{"compound": "ordered Sn0.25Si0.75", "space_group": "P-6m2", "system": "+0.5% [0001] uniaxial strain", "method": "PET-OMat-S (machine-learned potential)", "energy relative to the unstrained cell [meV/atom]": 0.228, "uniaxial stress, positive in tension [GPa]": 0.639}
{"compound": "SnPb2STe2", "space_group": "P3m1", "system": "biaxial ε∥ = -1.6%, (0001) plane", "method": "PBEsol", "energy relative to the unstrained cell [meV/atom]": 3.424, "mean in-plane stress, positive in tension [GPa]": -1.164}
{"compound": "ordered Cs1.25K0.75S0.5Se0.5", "space_group": "Cm", "system": "-2.4% [100] uniaxial strain", "method": "PBEsol", "energy relative to the unstrained cell [meV/atom]": 1.018, "uniaxial stress, positive in tension [GPa]": -0.327}
{"compound": "zinc-blende beryllium telluride", "system": "+4.5% shear deformation between [110] and [001]", "method": "PBEsol", "energy relative to the unstrained cell [meV/atom]": 7.032, "shear stress [GPa]": 2.275}
{"compound": "2H-silver aluminium oxide", "system": "under uniaxial strain of +2.25% in the [1-100] direction, other dimensions fixed", "method": "PBEsol", "energy relative to the unstrained cell [meV/atom]": 4.628, "uniaxial stress, positive in tension [GPa]": 6.282}
{"compound": "ilmenite nickel titanium trioxide", "system": "-1.5% [0001] uniaxial strain", "method": "rigid-ion Morse (force field)", "remark": "not the ground state", "energy relative to the unstrained cell [meV/atom]": 1.885, "uniaxial stress, positive in tension [GPa]": -3.880}
{"compound": "Ga3P2As", "space_group": "P3m1", "system": "biaxial ε∥ = +3%, (0001) plane", "method": "r2SCAN", "energy relative to the unstrained cell [meV/atom]": 21.03, "mean in-plane stress, positive in tension [GPa]": 5.192}
{"compound": "beta-MnNi", "system": "under uniaxial strain of +1.6% in the [110] direction, other dimensions fixed", "method": "MEAM (force field)", "energy relative to the unstrained cell [meV/atom]": 2.102, "uniaxial stress, positive in tension [GPa]": 3.549}
{"compound": "ordered K0.25Rb0.75ClF", "space_group": "Amm2", "system": "+3.6% shear deformation between [001] and [100]", "method": "vdW-DF-C09", "energy relative to the unstrained cell [meV/atom]": 0.450, "shear stress [GPa]": 0.175}
{"compound": "ordered In0.5Al0.5P0.75As0.25", "space_group": "R3m", "system": "biaxial ε∥ = +1.5%, (0001) plane", "method": "optB86b-vdW", "energy relative to the unstrained cell [meV/atom]": 4.711, "mean in-plane stress, positive in tension [GPa]": 2.086}
{"compound": "wurtzite boron monophosphide", "space_group": "P63mc", "system": "-2.4% [0001] uniaxial strain", "method": "r2SCAN", "energy relative to the unstrained cell [meV/atom]": 10.49, "uniaxial stress, positive in tension [GPa]": -12.27}
{"compound": "Au3Cs3P2", "space_group": "R-3m", "system": "+1.5% [11-20] uniaxial strain", "method": "PBEsol", "energy relative to the unstrained cell [meV/atom]": 0.334, "uniaxial stress, positive in tension [GPa]": 0.229}
{"compound": "LuCaNaH6", "space_group": "P-6", "system": "biaxial ε∥ = -1.5%, (0001) plane", "method": "r2SCAN+SOC", "energy relative to the unstrained cell [meV/atom]": 1.837, "mean in-plane stress, positive in tension [GPa]": -1.868}
{"compound": "Ag2LiSbS4", "space_group": "I-4", "system": "+1% [110] uniaxial strain", "method": "SOGGA11", "energy relative to the unstrained cell [meV/atom]": 0.180, "uniaxial stress, positive in tension [GPa]": 0.370}
{"compound": "ZrSe2Br2", "space_group": "C2/m", "system": "biaxial ε∥ = -1.2%, (001) plane", "method": "r2SCAN+D3(BJ)", "energy relative to the unstrained cell [meV/atom]": 2.326, "mean in-plane stress, positive in tension [GPa]": -1.144}
{"compound": "AlGa2Sb3", "space_group": "I-4m2", "system": "+2.4% [100] uniaxial strain", "method": "PBEsol", "energy relative to the unstrained cell [meV/atom]": 3.851, "uniaxial stress, positive in tension [GPa]": 1.799}
{"compound": "chalcopyrite CGSe", "space_group": "I-42d", "system": "under biaxial strain of +2.25% in the (110) plane, other dimensions fixed", "method": "PET-OMat-S+D3(BJ) (machine-learned potential)", "energy relative to the unstrained cell [meV/atom]": 10.48, "mean in-plane stress, positive in tension [GPa]": 3.259}
{"compound": "Hf2GeS4Se2", "space_group": "Cm", "system": "-1% [010] uniaxial strain", "method": "SevenNet-0+D3(BJ) (machine-learned potential)", "energy relative to the unstrained cell [meV/atom]": 0.640, "uniaxial stress, positive in tension [GPa]": -0.954}
{"compound": "MgTe", "space_group": "R-3m", "system": "+2% uniaxial strain along [11-20]", "method": "r2SCAN+D3(BJ)", "energy relative to the unstrained cell [meV/atom]": 1.393, "uniaxial stress, positive in tension [GPa]": 0.674}
{"compound": "zinc aluminate spinel", "system": "-1.5% [111] uniaxial strain", "method": "r2SCAN+D3(BJ)", "energy relative to the unstrained cell [meV/atom]": 2.412, "uniaxial stress, positive in tension [GPa]": -5.497}
{"compound": "BaAsF", "space_group": "Cmcm", "system": "under biaxial strain of +2% in the (001) plane, other dimensions fixed", "method": "HSE06", "energy relative to the unstrained cell [meV/atom]": 6.112, "mean in-plane stress, positive in tension [GPa]": 1.894}
{"compound": "InSc2N3", "space_group": "I4/mmm", "system": "under biaxial strain of +2.25% in the (001) plane, other dimensions fixed", "method": "PBEsol", "energy relative to the unstrained cell [meV/atom]": 15.84, "mean in-plane stress, positive in tension [GPa]": 9.383}
{"compound": "Al2Se5", "space_group": "I4/m", "system": "+1% [100] uniaxial strain", "method": "PET-MAD-S 1.6 (machine-learned potential)", "energy relative to the unstrained cell [meV/atom]": 0.346, "uniaxial stress, positive in tension [GPa]": 0.456}
{"compound": "MoSSe", "space_group": "Cm", "system": "biaxial ε∥ = +2.25%, (100) plane", "method": "rVV10", "energy relative to the unstrained cell [meV/atom]": 13.21, "mean in-plane stress, positive in tension [GPa]": 4.586}
{"compound": "wurtzite zinc telluride", "space_group": "P63mc", "system": "+1.12% shear deformation between [1-100] and [11-20]", "method": "PBEsol", "energy relative to the unstrained cell [meV/atom]": 0.252, "shear stress [GPa]": 0.261}
{"compound": "TiZrHfBa3O9", "space_group": "P3m1", "system": "biaxial ε∥ = +2%, (0001) plane", "method": "optB88-vdW", "energy relative to the unstrained cell [meV/atom]": 11.64, "mean in-plane stress, positive in tension [GPa]": 6.359}
{"compound": "Ca2PF", "space_group": "Pmmn", "system": "biaxial ε∥ = +1%, (001) plane", "method": "PBEsol+D3", "energy relative to the unstrained cell [meV/atom]": 1.440, "mean in-plane stress, positive in tension [GPa]": 1.101}
{"compound": "ZnCu2SiS2Te2", "space_group": "C2", "system": "biaxial ε∥ = -0.75%, (001) plane", "method": "PBEsol", "energy relative to the unstrained cell [meV/atom]": 0.828, "mean in-plane stress, positive in tension [GPa]": -0.832}
{"compound": "Sn6STe5", "space_group": "P-3m1", "system": "biaxial ε∥ = -3%, (10-10) plane", "method": "r2SCAN+SOC", "energy relative to the unstrained cell [meV/atom]": 12.61, "mean in-plane stress, positive in tension [GPa]": -2.080}
{"compound": "Zr2Te3SeCl4", "space_group": "Cm", "system": "+3% shear strain between [100] and [010]", "method": "PET-MAD-S 1.6 (machine-learned potential)", "energy relative to the unstrained cell [meV/atom]": 2.226, "shear stress [GPa]": 0.754}
{"compound": "BiMgRb", "space_group": "P4/nmm", "system": "biaxial ε∥ = -2.25%, (110) plane", "method": "r2SCAN", "energy relative to the unstrained cell [meV/atom]": 5.602, "mean in-plane stress, positive in tension [GPa]": -1.173}
{"compound": "Li2BaTiO4", "space_group": "I-42m", "system": "-0.75% uniaxial strain along [001]", "method": "PET-OMAD-S (machine-learned potential)", "energy relative to the unstrained cell [meV/atom]": 0.180, "uniaxial stress, positive in tension [GPa]": -0.600}